DFT results

Task: estimate the r²SCAN+rVV10 result for the reaction SiMe3(NHSiMe3) → SiMe3* + NHSiMe3* (with one of the surface's OH pulled off it and onto the Si, so that the unit has no bond to the surface; SiMe3(NHSiMe3) = hexamethyldisilazane) on amorphous HfO₂ surface bearing 6.7 OH groups per nm² (1.19 nm² cell) (remark: one patch of a glass that a learned potential made).
Answer: q_Bader of the reacting Hf atom at the transition state 2.73 e, q_Bader of the reacting O atom at the transition state -1.43 e, q_Bader of the reacting Si atom at the transition state 2.97 e and q_Bader of the reacting N atom at the transition state -1.78 e

Task: estimate the transition-state theory on optB88-vdW//r²SCAN+rVV10 result for tricarbonyl(trimethylenemethane)ruthenium adsorbed on a full inhibitor layer of butanethiol (bound by BuSH → C4H9S* + ½ H2; 5.0 per nm²), less one molecule per cell, on Mo(110) surface covered by half a monolayer of oxygen on triply coordinated sites in a (2×1) pattern (1.82 nm² cell, gas at 10 Pa) (remark: not checked against measurements; the reference layer relaxed to a lower form; with estimated vibrations).
Answer: log10(equilibrium coverage) of the molecularly adsorbed species at 250 °C, as a fraction of sites and with reactions neglected -8.4

Q: What does RPBE//r²SCAN+rVV10 give for the reaction Co(C5H5)* + H2 → CoH* + CpH on TiN(111), with a full layer of O in the places of the next N, and H on one O in three, carrying the product of O-H* + CoCp2 → O-Co(C5H5)* + CpH (0.93 nm² cell) (remark: not checked against measurements; the precursor's own reaction is doubtful; the reference surface isn't in its lowest form)?
A: The ΔE‡ (from the adsorbed state) is 0.69 eV, the apparent barrier (transition state vs. separated reactants) is 0.68 eV, the largest barrier from a minimum on the path itself is 0.64 eV, the energy change of reaction from isolated reactants to adsorbed products is 0.30 eV, the reaction energy between isolated reactants and isolated products is 1.19 eV and the reaction energy including product desorption, relative to the separated reactants, with the surface annealed is 1.01 eV.

Task: estimate the transition-state theory on r²SCAN+rVV10 result for tetrakis(dimethylamido)molybdenum adsorbed on a full inhibitor layer of bis(dimethylamino)dimethylsilane (bound by SiMe2(NMe2)2 + H* → SiC4H12N* + C2H7N; 2.1 per nm²) on amorphous SiO₂ surface bearing 4.1 OH groups per nm² (1.45 nm² cell) (remark: not checked against measurements; one patch of a glass that a learned potential made; the slab has a lower form; with estimated vibrations).
Answer: 150 °C rate constant for desorption as the intact molecule, as log10(k/s⁻¹) 12.2

Q: What does optB88-vdW//r²SCAN+rVV10 give for the reaction Ru(chd)(CO)3 → Ru(chd)(CO)2* + CO* (Ru(chd)(CO)3 = tricarbonyl(1,3-cyclohexadiene)ruthenium) at a full inhibitor layer of acetylacetone (enol) (bound by Hacac → C5H7O2* + ½ H2; 2.7 per nm²), less one molecule per cell, on bare Cu(111) (1.48 nm² cell) (remark: not checked against measurements; the inhibitors move aside, over an unknown barrier)?
A: The apparent barrier (transition state vs. separated reactants) is -0.41 eV, the ΔE‡ (from the adsorbed state) is 0.66 eV, the ΔE‡ shift of the TS level by the inhibitor (inhibited − uninhibited, best site on each) is 0.08 eV and the energy change of reaction from isolated reactants to adsorbed products is -1.19 eV.

Task: estimate the transition-state theory on rev-vdW-DF2//r²SCAN+rVV10 result for the reaction Si(NCO)4 → SiC4N4O4* (in which the surface's Si-N bond parts) on amorphous Si₃N₄ with 4.3 NH₂ and 4.3 NH per 100 Å² of surface (1.16 nm² cell, gas at 10 Pa) (remark: this method missed its lab check on sticking probabilities; its edge-sharing tetrahedra may be unusually reactive; one patch of a glass that a learned potential made; the adsorbed and transition states count from slightly different forms of the surface; the product can fall back, so it assumes a further step that takes 1 s; the reference surface relaxed to a lower form; the slab has a lower form; the surface rearranged as it relaxed; with estimated vibrations).
Answer: log10 of the net turnover frequency in s⁻¹ at 150 °C, neglecting competing reactions -3.7, log10 of the net turnover frequency in s⁻¹ at 250 °C, neglecting competing reactions -3.8, log10 of the net turnover frequency in s⁻¹ at 350 °C, neglecting competing reactions -4.1 and log10 of the net turnover frequency in s⁻¹ at 450 °C, neglecting competing reactions -5.6

Q: What does transition-state theory on optB88-vdW//r²SCAN+rVV10 give for the reaction MoCl5 → MoCl4* + Cl* at a full inhibitor layer of aniline (bound by aniline → C6H6N* + H*; 4.5 per nm²) on bare C54-TiSi2(001) (1.57 nm² cell, gas at 10 Pa) (remark: not checked against measurements; from a constrained structure, not a true saddle; its electronic state is in doubt; other bonds change too; the adsorbed precursor is ionized, so this holds only at about one per cell; the inhibitors move aside, over an unknown barrier; the product can fall back, so it assumes a further step that takes 1 s; the slab has a lower form; the top may be a constrained point on the way into the layer; with estimated vibrations)?
A: The log10 of the net turnover frequency in s⁻¹ at 250 °C, neglecting competing reactions is -18.8 and the log10 of the net turnover frequency in s⁻¹ at 400 °C, neglecting competing reactions is -15.2.

Task: estimate the transition-state theory on r²SCAN+rVV10 result for the reaction [C4H9S]* + Ru(tmm)(CO)3 → [C4H9S]Ru(tmm)(CO)2* + CO (Ru(tmm)(CO)3 = tricarbonyl(trimethylenemethane)ruthenium) at a full inhibitor layer of butanethiol (bound by BuSH → C4H9S* + ½ H2; 6.1 per nm²), less one molecule per cell, on clean (110) surface of tungsten (1.48 nm² cell, gas at 10 Pa) (remark: not checked against measurements; from a constrained structure, not a true saddle; the reference layer relaxed to a lower form; the top may be a constrained point on the way into the layer; with estimated vibrations).
Answer: log10 of the frequency factor for reaction of the adsorbed molecule in s⁻¹ at 250 °C 12.1 and log10 of the rate constant from the adsorbed state in s⁻¹ at 250 °C -9.8

Task: estimate the r²SCAN+rVV10 result for HfCl4 adsorbed on uncovered cubic TaN(100) in a distorted form (1.54 nm² cell) (remark: not checked against measurements; the ideal slab's distortion is peculiar to this cell).
Answer: molecular ΔE_ads (negative for binding) -4.22 eV

Task: estimate the transition-state theory on optB88-vdW//r²SCAN+rVV10 result for the reaction Hf(NMe2)4 → C8H23HfN4* + H* (by C-H scission; Hf(NMe2)4 = tetrakis(dimethylamido)hafnium) at a full inhibitor layer of phenol (bound by phenol → C6H5O* + ½ H2; 2.5 per nm²), less one molecule per cell, on bare Ru(0001) (1.57 nm² cell, gas at 10 Pa) (remark: not checked against measurements; an unconfirmed saddle; assumes that the H is carried off; with estimated vibrations).
Answer: log10 of the net turnover frequency in s⁻¹ at 150 °C, neglecting competing reactions 0.4, log10 of the net turnover frequency in s⁻¹ at 250 °C, neglecting competing reactions -0.9 and log10 of the net turnover frequency in s⁻¹ at 350 °C, neglecting competing reactions -1.8

Q: What does optB88-vdW//r²SCAN+rVV10 give for the reaction O-H* + MoCl5 → O-MoCl4* + HCl at a full inhibitor layer of ethanol (bound by EtOH + OH* → C2H5O* + H2O; 3.4 per nm²) on native oxide of tungsten, modeled as amorphous WO₃ with 4.1 OH per nm² (1.46 nm² cell) (remark: not checked against measurements; a surface atom is drawn up, over an unknown barrier; from a constrained structure, not a true saddle; one patch of a glass that a learned potential made; the products lie above the transition state)?
A: The apparent barrier (transition state vs. separated reactants) is -0.70 eV and the ΔE‡ shift of the TS level by the inhibitor (inhibited − uninhibited, best site on each) is -0.32 eV.

Q: What does transition-state theory on HSE06-D3(BJ)//r²SCAN+rVV10 give for the reaction Ge-H* + SiCl4 → Ge-Cl* + SiHCl3 on Si0.5Ge0.5(100)-(2×1), with one H on each dimer atom (1.22 nm² cell, gas at 10 Pa) (remark: not checked against measurements; one random arrangement of the alloy)?
A: The base-10 logarithm of the product desorption rate constant in s⁻¹ at 250 °C is 12.9.